Compound, Space group, Method, Result
Zr2Ni, Pnma, r2SCAN meta-GGA, optical reflectivity R at 450 nm 52 %; optical reflectivity R at 550 nm 48 %; optical reflectivity R at 633 nm 53 %; optical reflectivity R at 650 nm 53 %
HfTi4Mn, C2/m, r2SCAN meta-GGA, E_f 0.0 eV/atom
C16H11Cl4CsO6, P-1, HSE06 hybrid DFT, calculated bandgap 4.5 eV
MoIr2Pt, Ama2, r2SCAN meta-GGA, mean net atomic charge of Mo from Bader analysis 1.22 e; mean net atomic charge of Ir from Bader analysis -0.37 e; mean net atomic charge of Pt from Bader analysis -0.49 e
Na5CuAs2, P63/mmc, r2SCAN meta-GGA, calculated bandgap 0.8 eV
Sc3Si5, P-62m, r2SCAN meta-GGA, atomic volume 17 Å3/atom
La2Pt4GeP3, P-4m2, r2SCAN meta-GGA, "ε″ (interband, 3 eV) 12; ε″ (interband, 5 eV) 8.9"
AgPdF4, P21/c, r2SCAN meta-GGA, "n-type DOS effective mass 2.8 m_0; N_c at 300 K 1.2e+20 cm⁻³; splitting between the lowest CB and the next like-spin CB 0.00 eV; valence-band hole effective mass 3.6 m_0; m*_DOS,h 4.4 m_0; effective density of states in the valence band at 300 K 2.3e+20 cm⁻³"
K4La3ScS8, R-3m, HSE06 hybrid DFT, calculated bandgap 3.1 eV
YMg12, I4/mmm, r2SCAN meta-GGA, optical reflectivity R at 450 nm 82 %; optical reflectivity R at 550 nm 80 %; optical reflectivity R at 633 nm 80 %; optical reflectivity R at 650 nm 80 %
LaPdScTe3, P21/m, HSE06 hybrid DFT, calculated E_g^SOC 0.00 eV
Nb2Cu3Zn, P63/mmc, r2SCAN meta-GGA, unscreened plasma frequency 3.31 eV; square root of the mean-square Fermi velocity 2.84 ×10⁵ m/s; ρ_0λ product 14.6 ×10⁻¹⁶ Ω m²; minimum plasma frequency 2.94 eV; highest plasma frequency ω_p in any direction 3.48 eV; best-axis ρλ 12.9 ×10⁻¹⁶ Ω m²